Computed values

crystal	case	functional	computed band gap [eV]
perfluoronaphthalene (C10F8)	pressure: 1 GPa	LDA	2.91